DFT results

When AsMgPSn (space group I212121, No. 24) is calculated with r2SCANh, the ΔE_f is -0.42 eV atom⁻¹.
We ran r2SCAN+rVV10 on RuGa4 (space group Im-3m) and found that its ΔE_f is -0.17 eV atom⁻¹.
We ran DFT (r2SCAN) on Al2RuSi2Ti (space group F222, No. 22) and found that its ΔE_f is -0.48 eV atom⁻¹.
We ran DFT (r2SCAN) on Mg3Ti5N8 (space group R-3m) and found that its ΔE_f is -1.67 eV atom⁻¹.
When Al3Ga2Lu3O12 garnet is calculated with r2SCANh, the ΔE_f is -3.27 eV atom⁻¹.
When C3Mo4N3Ta2 (space group Imm2, No. 44) is calculated with DFT (r2SCAN), the ΔE_f is -0.64 eV atom⁻¹.
We ran DFT (r2SCAN) on Mn4Co4GeSi3 (space group Pm) and found that its ΔE_f is -0.40 eV atom⁻¹.
When AlCu2Sr (space group P63/mmc, No. 194) is calculated with DFT-PBEsol, the ΔE_f is -0.22 eV atom⁻¹.
When MnNb2O6 (space group P42/mnm) is calculated with r2SCAN+U, the ΔE_f is -2.82 eV atom⁻¹.
We ran r2SCAN+U on Mo2O3 (space group Pbcn, No. 60) and found that its ΔE_f is -1.91 eV atom⁻¹.
We ran DFT (r2SCAN) on GeN4Zr2 (space group Fd-3m, No. 227) and found that its ΔE_f is -1.08 eV atom⁻¹.
We ran hybrid DFT (HSE06) on CSi (space group Pbca, No. 61) and found that its ΔE_f is -0.22 eV atom⁻¹. Experiment gives CSi (3C, F-43m) a formation enthalpy of -62.7 kJ/mol (298 K).
When SiZr2 (space group I4/mcm, No. 140) is calculated with DFT (r2SCAN), the ΔE_f is -0.83 eV atom⁻¹. In experiments on SiZr2 (I4/mcm), the formation enthalpy is -209.2 kJ/mol.
We ran DFT (r2SCAN) on W2N3 (space group P-62m) and found that its ΔE_f is -0.43 eV atom⁻¹.
We ran DFT (r2SCAN) on AgBaInMg3 (space group P-6m2, No. 187) and found that its ΔE_f is -0.23 eV atom⁻¹.
We ran r2SCAN+rVV10 on LaSbSe (space group P4/nmm) and found that its ΔE_f is -1.77 eV atom⁻¹.
When Co7Ge3Mn2 (space group I4/mmm, No. 139) is calculated with DFT (r2SCAN), the ΔE_f is -0.20 eV atom⁻¹.
When Ru4ScZr3 (space group Pmm2, No. 25) is calculated with DFT (r2SCAN), the ΔE_f is -0.41 eV atom⁻¹.
When AlF6MgNO (space group Ima2, No. 46) is calculated with r2SCAN+rVV10, the ΔE_f is -2.87 eV atom⁻¹.
When ThMo6Se8 (space group R-3) is calculated with r2SCAN+rVV10, the ΔE_f is -0.86 eV atom⁻¹.
We ran r2SCAN+U on LuO3V perovskite and found that its ΔE_f is -3.25 eV atom⁻¹.
We ran r2SCAN+rVV10 on forsterite (Mg2O4Si) and found that its ΔE_f is -3.14 eV atom⁻¹. In the lab, it shows a formation enthalpy of -2176.9 kJ/mol (single crystal, 298.15 K, HF solution calorimetry).
When BaHf(BO3)2 (space group R-3) is calculated with DFT (r2SCAN), the ΔE_f is -3.21 eV atom⁻¹.
When Ni3Cu5Zn5Ga2 (space group P4mm) is calculated with DFT (r2SCAN), the ΔE_f is -0.16 eV atom⁻¹.
We ran DFT (r2SCAN) on 2H-AlAuO2 (space group P63/mmc, No. 194) and found that its ΔE_f is -2.08 eV atom⁻¹.
When ClLi2O2V (space group C2/m, No. 12) is calculated with r2SCAN+U, the ΔE_f is -2.21 eV atom⁻¹.
When In2Se3 (space group Cm, No. 8) is calculated with r2SCAN+rVV10, the ΔE_f is -0.67 eV atom⁻¹. In the lab, In2Se3 (hexagonal) shows a formation enthalpy of -326 kJ/mol.
When GeP2Pt (space group Pbcn, No. 60) is calculated with r2SCANh, the ΔE_f is -0.50 eV atom⁻¹.
We ran DFT (r2SCAN) on Li6Mg2Se6Sn (space group R-3, No. 148) and found that its ΔE_f is -1.26 eV atom⁻¹.
When LaO4Ta (space group P21/c, No. 14) is calculated with DFT (r2SCAN), the ΔE_f is -3.48 eV atom⁻¹.
When BaMoO3 (space group P4/mmm, No. 123) is calculated with r2SCAN+U, the ΔE_f is -2.64 eV atom⁻¹. When BaMoO3 (Pm-3m) is measured, the formation enthalpy is -1234 kJ/mol.
We ran r2SCAN+rVV10 on Be2SiTe4 (space group I-42m) and found that its ΔE_f is -0.16 eV atom⁻¹.